Simulation summary

Calculations on lithium iodide (space group Fm$\bar{3}$m) with SCAN yield an elastic constant C$_{33}$ of 38.2 GPa, an elastic constant C$_{44}$ of 14.6 GPa and an elastic constant C$_{66}$ of 14.6 GPa. As measured, LiI (Fm-3m) has a C44 of 13.5 GPa (single crystal, 298 K).

Calculations on cubic Hf3N4 (space group I-43d) with revPBE yield an elastic constant C$_{33}$ of 344 GPa, an elastic constant C$_{44}$ of 91.4 GPa and an elastic constant C$_{66}$ of 91.4 GPa.